tenorite (CuO) / Boltzmann equation in r2SCAN+U / wave-like tunneling fraction of the lattice thermal conductivity at 300 K from the Boltzmann transport equation with r2SCAN+U 0.39 % / mean relative phonon linewidth at 300 K (r2SCAN+U) 0.9 %
La2FeAlO6 (space group R-3) / Boltzmann equation in r2SCAN+U / wave-like tunneling fraction of the lattice thermal conductivity at 300 K from the Boltzmann transport equation with r2SCAN+U 12.98 % / mean relative phonon linewidth at 300 K (r2SCAN+U) 3.0 %
BaCuO2 (space group Cmcm) / Boltzmann equation in r2SCAN+U / wave-like tunneling fraction of the lattice thermal conductivity at 300 K from the Boltzmann transport equation with r2SCAN+U 3.37 % / mean fractional linewidth ⟨Γ/ω⟩ at T = 300 K from the r2SCAN+U phonon Boltzmann equation 2.46 %
MgNiMn3O8 (space group R-3m) / Boltzmann equation in r2SCAN+U / wave-like tunneling fraction of the lattice thermal conductivity at 300 K from the Boltzmann transport equation with r2SCAN+U 1.91 % / mean relative phonon linewidth at 300 K (r2SCAN+U) 0.9 %
orthorhombic FeGaO3 / Boltzmann equation in r2SCAN+U / wave-like tunneling fraction of the lattice thermal conductivity at 300 K from the Boltzmann transport equation with r2SCAN+U 14.35 % / mean fractional linewidth ⟨Γ/ω⟩ at T = 300 K from the r2SCAN+U phonon Boltzmann equation 1.79 %
Fe(SO4)F (space group C2/c) / Boltzmann equation in r2SCAN+U / wave-like tunneling fraction of the lattice thermal conductivity at 300 K from the Boltzmann transport equation with r2SCAN+U 9.99 % / mean fractional linewidth ⟨Γ/ω⟩ at T = 300 K from the r2SCAN+U phonon Boltzmann equation 3.00 %
ilmenite-type CuVO3 (space group R-3) / Boltzmann equation in r2SCAN+U / wave-like tunneling fraction of the lattice thermal conductivity at 300 K from the Boltzmann transport equation with r2SCAN+U 15.24 % / ratio of the largest to the smallest principal lattice thermal conductivity at 300 K in r2SCAN with a Hubbard U correction 1.9 / smallest eigenvalue of the κ_lat tensor (r2SCAN+U, T = 300 K) 2.20 W/(m K) / mean relative phonon linewidth at 300 K (r2SCAN+U) 4.7 % / Tr(κ_ph)/3 at 300 K from the phonon Boltzmann equation at the r2SCAN+U level 3.52 W/(m K)
GaMoO3 (space group C2/c) / Boltzmann equation in r2SCAN+U / wave-like tunneling fraction of the lattice thermal conductivity at 300 K from the Boltzmann transport equation with r2SCAN+U 2.62 % / mean fractional linewidth ⟨Γ/ω⟩ at T = 300 K from the r2SCAN+U phonon Boltzmann equation 1.07 %
NiV2O6 (space group P-1) / Boltzmann equation in r2SCAN+U / wave-like tunneling fraction of the lattice thermal conductivity at 300 K from the Boltzmann transport equation with r2SCAN+U 9.20 % / mean fractional linewidth ⟨Γ/ω⟩ at T = 300 K from the r2SCAN+U phonon Boltzmann equation 1.66 %
Mg2VO3 (space group P-3m1) / Boltzmann equation in r2SCAN+U / wave-like tunneling fraction of the lattice thermal conductivity at 300 K from the Boltzmann transport equation with r2SCAN+U 0.73 % / mean fractional linewidth ⟨Γ/ω⟩ at T = 300 K from the r2SCAN+U phonon Boltzmann equation 0.58 %
Cu2WO5 (space group C2/m) / Boltzmann equation in r2SCAN+U / wave-like tunneling fraction of the lattice thermal conductivity at 300 K from the Boltzmann transport equation with r2SCAN+U 24.27 % / mean fractional linewidth ⟨Γ/ω⟩ at T = 300 K from the r2SCAN+U phonon Boltzmann equation 5.22 %
Sr3Cu2O5 (space group Immm) / Boltzmann equation in r2SCAN+U / wave-like tunneling fraction of the lattice thermal conductivity at 300 K from the Boltzmann transport equation with r2SCAN+U 5.53 % / mean fractional linewidth ⟨Γ/ω⟩ at T = 300 K from the r2SCAN+U phonon Boltzmann equation 2.27 %
Mg2Ni3O5 (space group Immm) / Boltzmann equation in r2SCAN+U / wave-like tunneling fraction of the lattice thermal conductivity at 300 K from the Boltzmann transport equation with r2SCAN+U 1.69 % / mean relative phonon linewidth at 300 K (r2SCAN+U) 1.1 %
calcite-type VBO3 / Boltzmann equation in r2SCAN+U / wave-like tunneling fraction of the lattice thermal conductivity at 300 K from the Boltzmann transport equation with r2SCAN+U 1.00 % / mean fractional linewidth ⟨Γ/ω⟩ at T = 300 K from the r2SCAN+U phonon Boltzmann equation 0.60 %
AgCoF6 (space group P-1) / Boltzmann equation in r2SCAN+U / wave-like tunneling fraction of the lattice thermal conductivity at 300 K from the Boltzmann transport equation with r2SCAN+U 7.76 % / mean relative phonon linewidth at 300 K (r2SCAN+U) 3.6 %
BaCu2O2 (space group I41/amd) / Boltzmann equation in r2SCAN+U / wave-like tunneling fraction of the lattice thermal conductivity at 300 K from the Boltzmann transport equation with r2SCAN+U 10.89 % / ratio of κ_ph along the most conductive direction to that along the least conductive (300 K, Boltzmann equation, r²SCAN+U) 1.30 / r2SCAN+U BTE phonon thermal conductivity κ_ph in the direction of poorest heat conduction at 300 K 2.23 W/(m K) / mean fractional linewidth ⟨Γ/ω⟩ at T = 300 K from the r2SCAN+U phonon Boltzmann equation 4.30 % / Tr(κ_ph)/3 at 300 K from the phonon Boltzmann equation at the r2SCAN+U level 2.68 W/(m K)
CuCr2O4 (space group I41/amd) / Boltzmann equation in r2SCAN+U / wave-like tunneling fraction of the lattice thermal conductivity at 300 K from the Boltzmann transport equation with r2SCAN+U 7.09 % / mean fractional linewidth ⟨Γ/ω⟩ at T = 300 K from the r2SCAN+U phonon Boltzmann equation 2.55 %
CrVMoO7 (space group P-1) / Boltzmann equation in r2SCAN+U / wave-like tunneling fraction of the lattice thermal conductivity at 300 K from the Boltzmann transport equation with r2SCAN+U 18.19 % / mean relative phonon linewidth at 300 K (r2SCAN+U) 2.9 %
Ba2NiUO6 (space group Fm-3m) / Boltzmann equation in r2SCAN+U / wave-like tunneling fraction of the lattice thermal conductivity at 300 K from the Boltzmann transport equation with r2SCAN+U 8.00 % / mean fractional linewidth ⟨Γ/ω⟩ at T = 300 K from the r2SCAN+U phonon Boltzmann equation 2.50 %
CrUO4 (space group Pbcn) / Boltzmann equation in r2SCAN+U / wave-like tunneling fraction of the lattice thermal conductivity at 300 K from the Boltzmann transport equation with r2SCAN+U 2.46 % / mean relative phonon linewidth at 300 K (r2SCAN+U) 0.9 %
FeCr2O4 (space group I41/amd) / Boltzmann equation in r2SCAN+U / wave-like tunneling fraction of the lattice thermal conductivity at 300 K from the Boltzmann transport equation with r2SCAN+U 2.49 % / mean fractional linewidth ⟨Γ/ω⟩ at T = 300 K from the r2SCAN+U phonon Boltzmann equation 0.91 %
LuCuO3 (space group Pnma) / Boltzmann equation in r2SCAN+U / wave-like tunneling fraction of the lattice thermal conductivity at 300 K from the Boltzmann transport equation with r2SCAN+U 4.43 % / ratio of κ_ph along the most conductive direction to that along the least conductive (300 K, Boltzmann equation, r²SCAN+U) 2.03 / r2SCAN+U BTE phonon thermal conductivity κ_ph in the direction of poorest heat conduction at 300 K 5.01 W/(m K) / mean fractional linewidth ⟨Γ/ω⟩ at T = 300 K from the r2SCAN+U phonon Boltzmann equation 1.57 % / Tr(κ_ph)/3 at 300 K from the phonon Boltzmann equation at the r2SCAN+U level 7.12 W/(m K)
AgFeV2O7 (space group P-1) / Boltzmann equation in r2SCAN+U / wave-like tunneling fraction of the lattice thermal conductivity at 300 K from the Boltzmann transport equation with r2SCAN+U 36.52 % / mean fractional linewidth ⟨Γ/ω⟩ at T = 300 K from the r2SCAN+U phonon Boltzmann equation 4.44 %
Ni2GeO4 (space group Fd-3m) / Boltzmann equation in r2SCAN+U+rVV10 / wave-like tunneling fraction of the lattice thermal conductivity at 300 K from the Boltzmann transport equation with r2SCAN+U 1.00 % / mean fractional linewidth ⟨Γ/ω⟩ at T = 300 K from the r2SCAN+U phonon Boltzmann equation 0.90 %